Calculated properties

zinc blende AlN doped with 4.17% La on the cation sites (stress-free, Al46La2N48 SQS supercell, one configuration) was studied in HSE06 on r2SCAN+rVV10 geometries (remark: not checked against measurements), where its VBO vs. wurtzite phase, anion-site alignment equals 0.01 eV and its conduction-band offset relative to the wurtzite phase, aligned at the anions equals -0.72 eV.
Within HSE06 on r2SCAN+rVV10 geometries, Ni-substituted m-phase HfO2 (P21/c) with a Ni cation fraction of 6.25% and a compensating O-vacancy fraction of 3.12% (stress-free, Hf30Ni2O62 SQS supercell, one configuration) (remark: not checked against measurements) is found to have an offset of the highest occupied level from that of the polar Pca2_1 phase, aligned at the anions of 0.01 eV and a conduction band minimum relative to that of the polar Pca21 phase (aligned at the anions) of -0.10 eV.